Calculated properties

Formula & Case & Method & Remark & out-of-plane IR intensity per cell [km/mol] \\
\hline
(0001) surface of β-Si$_{3}$N$_{4}$ bearing 6.0 NH$_{2}$ and 6.0 NH per square nanometer & band of the scissor of NH2 bonded to Si (6 modes per cell) at the reacting site before the step N-MoF5* + NH3 → N-MoF4(NH2)* + HF (earlier: MoF6 binds at N-H and loses F as HF; one surface proton had also moved), supercell cross-section 1.5 nm² & rev-vdW-DF2 & not checked against measurements & 140 \\
amorphous SiO$_{2}$ with a surface OH density of 4.1 nm⁻² & band of the antisymmetric Si-Cl stretch of Cl bonded to Si (3 modes per cell) at the reacting site after the step O-H* + Si2Cl6 → O-Si(SiCl3)Cl2* + HCl (SiCl3 = trichlorosilyl), supercell cross-section 1.5 nm² & r2SCAN+rVV10 & not checked against measurements; one small patch, and a learned potential made the glass; the product may have lower forms & 68 \\
(2×1)-reconstructed Si(100) surface with each dimer atom capped by a single H & band of the bend of CH bonded to two C and Ru (mixed with the C-C stretch of CH bonded to two C and Ru; the 3rd highest in wavenumber of 6 such; 2 modes per cell) at the reacting site after the step Si-H* + RuCp2 → Si-Ru(C5H5)* + CpH, supercell cross-section 1.2 nm² & rev-vdW-DF2 & not checked against measurements; the product may have lower forms & 0.0 \\